Computed values

monoclinic Sn3Se4 (space group C2/m, monoclinic); optB86b-vdW; computed band gap: 0.0 eV
FeCo4Pd3B8 (space group P1); PET-OMat-S (machine-learned potential); transverse speed of sound in a polycrystal: 3.343 km/s; elastic Debye temperature: 541.2 K
orthorhombic Cu2La2O5 (space group Pbam, orthorhombic), (010) surface plane, 10.4 Å film; r2SCAN; work function: 4.0 eV
monoclinic TaCsP2O8 (space group C2/m, monoclinic); HSE06+BSE; binding energy of the lowest direct exciton: 1.274 eV; energy of the lowest bright exciton: 4.176 eV; refractive index at 589 nm with excitons: 1.800
orthorhombic Co3Ir3WNb (space group Amm2, orthorhombic), nickel substitutional on cobalt (site 2 of 2), 1 in 12; r2SCAN+rVV10; density of states within about 0.4 eV of the Fermi level: 0.505 states/eV per atom; spin polarisation near the Fermi level: -14.55 %; net spin moment of the cell: 10.9 μB; largest spin moment on one atom: 1.395 μB
AgInZrTe3 (space group P21/m), (010) surface, 6.1 Å film; LDA; computed band gap: 0.0 eV
monoclinic ordered Sn0.125Ge0.875Se (space group Pm, monoclinic), neutral selenium vacancy defect (site 8 of 8), 32-atom cell, from the pure elements; HSE06 (remark: doubtful: it includes the strain energy of another functional's geometry); formation energy: 2.5 eV
orthorhombic TaScCd (space group Fmm2, orthorhombic); r2SCAN (remark: doubtful: the average over energy may be far from the value at the Fermi level itself, and can even change the other way); density of states within about 0.4 eV of the Fermi level: 0.607 states/eV per atom